Computed values

At the B3LYP-D4/C-PCM level, the fourth transition state in the aqueous cleavage of the Ge-N bond of GeF3-NHGe(OH)3 (a cluster model of the oxidised surface of a nitride of Ge) by HF2⁻ (3 further explicit waters, etchant at 1 mol/L, associative path; at this point: Ge-F forms and H transfer) shows a Ge–N_LG distance (LG: leaving group) of 1.979 Å, an imaginary frequency magnitude of 59 cm⁻¹, a Ge···F distance for the bond being formed of 2.984 Å and an angle between the forming bond and the leaving-group bond of 69 degrees.
At the B3LYP-D4/C-PCM level, the fourth transition state in the aqueous cleavage of the Ge-N bond of GeF3-NH2 (a cluster model of the oxidised surface of a nitride of Ge) by OH⁻ (3 further explicit waters, etchant at 1 mol/L, associative path; at this point: Ge-N breaks) shows a Ge–N_LG distance (LG: leaving group) of 2.911 Å and an imaginary frequency magnitude of 163 cm⁻¹.